Relaxed structures from a DFT study of SiH2Cl2 adsorbed on GaN(10-10), with one F on each top Ga and one H on each top N

They can include metastable forms and reference structures, such as a clean host or a free molecule. Learned potentials proposed many of the starting structures, and made any amorphous part.

A slab (Cl2F12Ga48H14N48Si), relaxed in r2SCAN+rVV10 with the first 60 atoms held:
125
Lattice="10.8451 0 0 -4.9375 9.0948 0 0 0 33" pbc="T T F"
F 1.775 0.061 5
F 4.566 1.577 5.001
F 7.358 3.093 5.001
F -0.695 4.609 5
F 2.098 6.124 5
F 4.889 7.641 5
H 8.356 1.256 5.646
H 0.303 2.772 5.646
H 3.095 4.287 5.646
H 5.887 5.803 5.646
H -2.166 7.319 5.646
H 0.626 8.835 5.646
Ga 1.409 0.735 6.594
N 8.537 0.923 6.599
Ga 4.201 2.25 6.594
N 0.484 2.439 6.599
Ga 6.993 3.766 6.594
N 3.276 3.954 6.599
Ga -1.06 5.282 6.594
N 6.068 5.47 6.599
Ga 1.732 6.798 6.594
N -1.985 6.986 6.599
Ga 4.524 8.314 6.594
N 0.807 8.502 6.599
Ga 6.811 0.772 7.478
N 3.098 0.953 7.52
Ga -1.242 2.288 7.478
N 5.89 2.469 7.52
Ga 1.55 3.803 7.478
N -2.163 3.984 7.52
Ga 4.343 5.319 7.478
N 0.629 5.5 7.52
Ga -3.711 6.835 7.478
N 3.421 7.016 7.52
Ga -0.918 8.351 7.478
N -4.632 8.532 7.52
Ga 0 0 9.345
N 7.122 0.199 9.311
Ga 2.792 1.516 9.345
N -0.931 1.714 9.311
Ga 5.585 3.031 9.345
N 1.862 3.23 9.311
Ga -2.469 4.547 9.345
N 4.654 4.746 9.312
Ga 0.324 6.063 9.345
N -3.399 6.262 9.311
Ga 3.116 7.579 9.345
N -0.607 7.777 9.311
Ga 5.423 0 10.237
Ga 8.214 1.516 10.238
Ga 0.162 3.032 10.237
Ga 2.954 4.548 10.237
Ga 5.746 6.063 10.238
Ga -2.307 7.579 10.237
N 1.7 0.198 10.264
N 4.492 1.714 10.264
N 7.284 3.23 10.265
N -0.769 4.745 10.264
N 2.023 6.261 10.264
N 4.816 7.777 10.264
Ga 1.396 0.758 12.097
N 8.518 0.955 12.069
Ga 4.188 2.275 12.095
N 0.466 2.471 12.068
Ga 6.98 3.79 12.097
N 3.259 3.988 12.068
Ga -1.073 5.306 12.095
N 6.051 5.503 12.069
Ga 1.719 6.822 12.095
N -2.003 7.019 12.069
Ga 4.511 8.337 12.097
N 0.789 8.534 12.069
Ga 6.818 0.758 12.988
N 3.097 0.957 13.02
Ga -1.234 2.273 12.987
N 5.888 2.471 13.021
Ga 1.558 3.791 12.985
N -2.164 3.987 13.02
Ga 4.35 5.306 12.987
N 0.627 5.504 13.02
Ga -3.704 6.822 12.987
N 3.419 7.019 13.021
Ga -0.911 8.338 12.985
N -4.634 8.535 13.021
N 7.123 0.194 14.812
N -0.927 1.708 14.811
N 1.865 3.229 14.808
N 4.656 4.744 14.81
N -3.397 6.258 14.813
N -0.606 7.774 14.81
Ga -0.007 0.012 14.856
Ga 2.786 1.534 14.852
Ga 5.577 3.048 14.853
Ga 8.368 4.561 14.851
Ga 0.316 6.079 14.851
Ga 3.107 7.593 14.854
N 1.723 0.17 15.722
Ga 8.228 1.492 15.735
N 4.511 1.684 15.731
Ga 0.175 3.01 15.731
N 7.304 3.195 15.727
Ga 2.966 4.526 15.735
N -0.751 4.713 15.725
Ga 5.758 6.042 15.739
N 2.04 6.229 15.732
Ga -2.299 7.562 15.727
N 4.831 7.74 15.728
Ga 0.496 9.074 15.735
H 1.538 0.47 16.686
H 4.329 2.016 16.684
H 7.121 3.529 16.679
H -0.926 5.037 16.681
H 1.86 6.56 16.686
H 4.669 8.066 16.688
F 8.584 0.826 17.333
F 0.53 2.374 17.339
F 3.336 3.858 17.33
F 6.136 5.327 17.316
F -1.922 6.883 17.328
F 0.835 8.399 17.335
Cl -4.461 8.43 18.771
H 7.607 5.882 19.464
H -1.838 7.899 19.841
Si -3.167 7.277 19.909
Cl -3.825 7.373 21.839

A slab (Cl2F12Ga48H14N48Si), relaxed in r2SCAN+rVV10 with the first 60 atoms held:
125
Lattice="10.8451 0 0 -4.9375 9.0948 0 0 0 33" pbc="T T F"
F 1.775 0.061 5
F 4.566 1.577 5.001
F 7.358 3.093 5.001
F -0.695 4.609 5
F 2.098 6.124 5
F 4.889 7.641 5
H 8.356 1.256 5.646
H 0.303 2.772 5.646
H 3.095 4.287 5.646
H 5.887 5.803 5.646
H -2.166 7.319 5.646
H 0.626 8.835 5.646
Ga 1.409 0.735 6.594
N 8.537 0.923 6.599
Ga 4.201 2.25 6.594
N 0.484 2.439 6.599
Ga 6.993 3.766 6.594
N 3.276 3.954 6.599
Ga -1.06 5.282 6.594
N 6.068 5.47 6.599
Ga 1.732 6.798 6.594
N -1.985 6.986 6.599
Ga 4.524 8.314 6.594
N 0.807 8.502 6.599
Ga 6.811 0.772 7.478
N 3.098 0.953 7.52
Ga -1.242 2.288 7.478
N 5.89 2.469 7.52
Ga 1.55 3.803 7.478
N -2.163 3.984 7.52
Ga 4.343 5.319 7.478
N 0.629 5.5 7.52
Ga -3.711 6.835 7.478
N 3.421 7.016 7.52
Ga -0.918 8.351 7.478
N -4.632 8.532 7.52
Ga 0 0 9.345
N 7.122 0.199 9.311
Ga 2.792 1.516 9.345
N -0.931 1.714 9.311
Ga 5.585 3.031 9.345
N 1.862 3.23 9.311
Ga -2.469 4.547 9.345
N 4.654 4.746 9.312
Ga 0.324 6.063 9.345
N -3.399 6.262 9.311
Ga 3.116 7.579 9.345
N -0.607 7.777 9.311
Ga 5.423 0 10.237
Ga 8.214 1.516 10.238
Ga 0.162 3.032 10.237
Ga 2.954 4.548 10.237
Ga 5.746 6.063 10.238
Ga -2.307 7.579 10.237
N 1.7 0.198 10.264
N 4.492 1.714 10.264
N 7.284 3.23 10.265
N -0.769 4.745 10.264
N 2.023 6.261 10.264
N 4.816 7.777 10.264
Ga 1.395 0.759 12.095
N 8.521 0.957 12.072
Ga 4.188 2.277 12.094
N 0.466 2.471 12.072
Ga 6.98 3.789 12.095
N 3.255 3.987 12.071
Ga -1.073 5.305 12.095
N 6.051 5.502 12.068
Ga 1.72 6.822 12.094
N -2.004 7.018 12.069
Ga 4.51 8.338 12.096
N 0.79 8.534 12.067
Ga 6.817 0.759 12.985
N 3.097 0.959 13.017
Ga -1.231 2.273 12.997
N 5.888 2.472 13.02
Ga 1.555 3.789 12.994
N -2.164 3.985 13.018
Ga 4.35 5.307 12.986
N 0.629 5.503 13.017
Ga 7.139 6.822 12.986
N 3.418 7.019 13.019
Ga -0.911 8.34 12.982
N -4.635 8.536 13.019
N 7.121 0.194 14.807
Ga 2.788 1.535 14.847
N -0.92 1.712 14.829
N 1.856 3.227 14.826
Ga 8.364 4.559 14.846
N 4.657 4.745 14.807
Ga 0.318 6.081 14.845
N 7.444 6.256 14.812
N -0.603 7.775 14.805
Ga 10.839 0.007 14.854
Ga 5.578 3.05 14.851
Ga 3.106 7.593 14.852
N 1.731 0.163 15.703
Ga 8.225 1.488 15.739
N 4.511 1.685 15.729
N 7.305 3.192 15.725
Ga 2.97 4.529 15.737
N -0.758 4.725 15.71
Ga 5.757 6.043 15.745
N 2.039 6.229 15.731
Ga -2.294 7.555 15.717
N 4.827 7.74 15.723
Ga 0.496 9.075 15.733
Ga 0.17 3.017 15.776
H 1.547 0.444 16.67
H 4.333 2.02 16.681
H 7.121 3.53 16.676
H -0.931 5.047 16.667
H 1.857 6.562 16.683
H 4.671 8.071 16.68
F 8.523 0.785 17.333
F 3.393 3.884 17.33
F 6.143 5.307 17.313
F -1.917 6.907 17.335
F 0.821 8.395 17.333
Cl 0.488 2.443 17.834
F -4.333 8.02 18.046
Si -3.566 7.738 19.437
H -2.375 8.6 19.457
H -3.332 6.301 19.595
Cl 5.999 8.365 20.892

A slab (Cl2F12Ga48H14N48Si), relaxed in r2SCAN+rVV10 with the first 60 atoms held:
125
Lattice="10.8451 0 0 -4.9375 9.0948 0 0 0 33" pbc="T T F"
F 1.775 0.061 5
F 4.566 1.577 5.001
F 7.358 3.093 5.001
F -0.695 4.609 5
F 2.098 6.124 5
F 4.889 7.641 5
H 8.356 1.256 5.646
H 0.303 2.772 5.646
H 3.095 4.287 5.646
H 5.887 5.803 5.646
H -2.166 7.319 5.646
H 0.626 8.835 5.646
Ga 1.409 0.735 6.594
N 8.537 0.923 6.599
Ga 4.201 2.25 6.594
N 0.484 2.439 6.599
Ga 6.993 3.766 6.594
N 3.276 3.954 6.599
Ga -1.06 5.282 6.594
N 6.068 5.47 6.599
Ga 1.732 6.798 6.594
N -1.985 6.986 6.599
Ga 4.524 8.314 6.594
N 0.807 8.502 6.599
Ga 6.811 0.772 7.478
N 3.098 0.953 7.52
Ga -1.242 2.288 7.478
N 5.89 2.469 7.52
Ga 1.55 3.803 7.478
N -2.163 3.984 7.52
Ga 4.343 5.319 7.478
N 0.629 5.5 7.52
Ga -3.711 6.835 7.478
N 3.421 7.016 7.52
Ga -0.918 8.351 7.478
N -4.632 8.532 7.52
Ga 0 0 9.345
N 7.122 0.199 9.311
Ga 2.792 1.516 9.345
N -0.931 1.714 9.311
Ga 5.585 3.031 9.345
N 1.862 3.23 9.311
Ga -2.469 4.547 9.345
N 4.654 4.746 9.312
Ga 0.324 6.063 9.345
N -3.399 6.262 9.311
Ga 3.116 7.579 9.345
N -0.607 7.777 9.311
Ga 5.423 0 10.237
Ga 8.214 1.516 10.238
Ga 0.162 3.032 10.237
Ga 2.954 4.548 10.237
Ga 5.746 6.063 10.238
Ga -2.307 7.579 10.237
N 1.7 0.198 10.264
N 4.492 1.714 10.264
N 7.284 3.23 10.265
N -0.769 4.745 10.264
N 2.023 6.261 10.264
N 4.816 7.777 10.264
Ga 1.395 0.759 12.096
N 8.52 0.956 12.068
Ga 4.185 2.275 12.094
N 0.469 2.473 12.071
Ga 6.98 3.791 12.096
N 3.257 3.988 12.072
Ga -1.073 5.306 12.094
N 6.047 5.502 12.073
Ga 1.72 6.821 12.095
N -2.003 7.019 12.067
Ga 4.513 8.338 12.094
N 0.79 8.535 12.069
Ga 6.818 0.761 12.984
N 3.095 0.959 13.022
Ga -1.234 2.276 12.985
N 5.884 2.472 13.017
Ga 1.56 3.79 12.997
N -2.164 3.988 13.017
Ga 4.347 5.304 12.995
N 0.628 5.502 13.016
Ga -3.703 6.822 12.986
N 3.422 7.019 13.016
Ga -0.913 8.339 12.984
N -4.633 8.535 13.02
N 7.129 0.198 14.807
N -0.928 1.712 14.809
Ga 5.571 3.043 14.848
N 1.868 3.231 14.831
N 4.645 4.739 14.83
Ga 0.311 6.079 14.844
N -3.394 6.256 14.808
Ga 3.112 7.598 14.843
N -0.608 7.774 14.806
Ga -0.008 0.015 14.851
Ga 2.783 1.529 14.855
Ga -2.473 4.56 14.851
N 1.718 0.162 15.727
Ga 8.226 1.502 15.727
N 4.513 1.67 15.724
Ga 0.168 3.008 15.749
N 7.294 3.196 15.705
N -0.745 4.715 15.724
Ga 5.764 6.039 15.738
N 2.034 6.247 15.708
Ga -2.294 7.555 15.734
N 4.836 7.742 15.726
Ga 0.503 9.064 15.727
Ga 2.956 4.539 15.774
H 1.532 0.497 16.679
H 4.359 1.978 16.689
H 7.13 3.52 16.663
H -0.94 5.029 16.679
H 1.853 6.576 16.662
H 4.653 8.073 16.679
F 8.608 0.814 17.323
F 0.517 2.267 17.323
F 6.183 5.414 17.34
F -1.921 6.912 17.339
F 0.865 8.403 17.328
Cl 3.259 3.968 17.836
F 8.877 3.579 18.128
Cl 6.388 2.339 19.085
Si 8.314 2.901 19.469
H 9.137 1.738 19.815
H 8.29 3.951 20.498
